## Pb6SSe5 [No. 12], (100) in-plane biaxial strain of +1%
r²SCAN results
average volume per atom: 29.3 Å3/atom

## MgHfRhGa intermetallic [No. 216]
GGA-PBEsol results
average volume per atom: 16.5 Å3/atom